Calculated properties

Formula, Symmetry, Theory, Formation enthalpy [eV atom⁻¹]
Cl1 Mn1 O1, #11, r2SCAN+rVV10, -1.8